Calculated properties

Fe-Co-Ni compound Fe2CoNi3 in Cmmm, No. 65, (100)-oriented surface, 6.9 Å thick; MEAM (force field); surface energy σ: 2.13 J m⁻²
silver cobalt fluoride AgCoF4 in Cmmm, No. 65, (010)-oriented surface, 3.6 Å thick; PBEsol+U (remark: not the ground state; doubtful: it includes the strain energy of another functional's geometry); surface energy σ: 0.27 J m⁻²
Pt-Al compound PtAl3 in Pnma, No. 62, (110)-oriented surface, 7.6 Å thick; GGA-PBEsol; surface energy σ: 1.32 J m⁻²
Ti-Nb compound TiNb4 in C2/m, No. 12, (001)-oriented surface, 8.3 Å thick; r²SCAN; surface energy σ: 2.58 J m⁻²
YPo in Fm-3m, (10-10) surface, 6.3 Å film; GGA-PBEsol; surface energy σ: 0.77 J m⁻²
Ti-W-Ru compound Ti2WRu in P4/mmm, No. 123, (110)-oriented surface, 4.3 Å thick; MS0 (remark: doubtful: it includes the strain energy of another functional's geometry); surface energy σ: 2.65 J m⁻²
Ag-In-Ga compound Ag3InGa3 in P6_3/mmc, No. 194, (0001)-oriented surface, 7.1 Å thick; r²SCAN; surface energy σ: 0.50 J m⁻²
Sr-Mg-Au compound Sr2MgAu in P4/mmm, No. 123, (110)-oriented surface, 13.4 Å thick; GGA-PBEsol; surface energy σ: 0.54 J m⁻²
platinum gallium germanide PtGaGe in F-43m, No. 216, (110)-oriented surface, 8.4 Å thick; r²SCAN; surface energy σ: 1.09 J m⁻²
Sr2Bi2O2S3 in C2/m, No. 12, (010)-oriented surface, 5.9 Å thick; GGA-PBEsol; surface energy σ: 0.91 J m⁻²
ordered Sc2Ga0.5Al0.5N in P-6m2, No. 187, (11-20)-oriented surface, 6.4 Å thick; HSE06 (remark: doubtful: it includes the strain energy of another functional's geometry); surface energy σ: 1.52 J m⁻²
Fe-Co-Ni compound Fe2Co2Ni in I4mm, No. 107, (100)-oriented surface, 7.4 Å thick; HSEsol (remark: doubtful: it includes the strain energy of another functional's geometry); surface energy σ: 2.47 J m⁻²